First-principles data

We ran PBE on In5Ga3N8 (P-4) and found that its unit-cell edge length a is 4.862 angstrom and its c-axis lattice parameter is 9.633 angstrom.